Simulation summary

PBEsol ΔSCF on r²SCAN+rVV10 geometries predicts that a C atom (bonded to O and Ru of the surface) of reacted CF (split into CO (with O from the slab, on Ru) and F (on Ru)) on Ru(0001), with a quarter layer of O in hcp hollows (2×2) (coverage 0.99 per nm²) (remark: not checked against measurements; other products may be lower) has a core-level C 1s binding-energy shift (relative to C bonded to 4 H in gaseous CH4, after adding the adsorbate-free surface's work function) of 0.11 eV.
r²SCAN ΔSCF on r²SCAN+rVV10 geometries gives a C atom (in C3H7Cl2Si; bonded to 2 H and 2 C) of the adsorbed product of the step O-H* + Si(nPr)Cl3 → O-Si(nPr)Cl2* + HCl on amorphous SiO2 with 4.1 OH per nm² (coverage 0.69 per nm²) (remark: not checked against measurements; one small patch, and a learned potential made the glass; the surface is metastable, as it has a lower form; the product may have lower forms) a core-level C 1s binding-energy shift (relative to C bonded to 2 H and 2 C in gaseous Si(nPr)Cl3) of -0.53 eV, an initial-state part of the C 1s shift (relative to C bonded to 2 H and 2 C in gaseous Si(nPr)Cl3) of 0.04 eV and a final-state (screening) part of the C 1s shift (relative to C bonded to 2 H and 2 C in gaseous Si(nPr)Cl3) of -0.57 eV.
HSE06 ΔSCF on r²SCAN+rVV10 geometries gives a C atom (bonded to H and 2 C; one of 5 alike) of intact adsorbed aniline on fluorinated monoclinic HfO2(-111), with 18.3 F per nm² (coverage 0.76 per nm²) (remark: not checked against measurements; the surface is metastable, as it has a lower form; a bond of the surface opens) a core-level C 1s binding-energy shift (relative to C bonded to H and 2 C in gaseous aniline, 1.39 and 1.40 Å from its heavy neighbours) of 0.95 eV.
r²SCAN ΔSCF on r²SCAN+rVV10 geometries gives a C atom (in C9H24HfN3; bonded to 2 H, N and C; one of 3 alike) of the adsorbed product of the step Si-H* + Hf(NEtMe)4 → Si-Hf(NEtMe)3* + HNEtMe on hydrogen-passivated Si(100)-2×1 surface with a single H on every dimer atom (adsorbate coverage of 0.85 per nm²) (remark: not checked against measurements; the product may have lower forms) a core-level C 1s binding-energy shift (relative to C bonded to 2 H, N and C in gaseous Hf(NEtMe)4) of -0.02 eV, an initial-state part of the C 1s shift (relative to C bonded to 2 H, N and C in gaseous Hf(NEtMe)4) of 1.00 eV and a final-state (screening) part of the C 1s shift (relative to C bonded to 2 H, N and C in gaseous Hf(NEtMe)4) of -1.02 eV.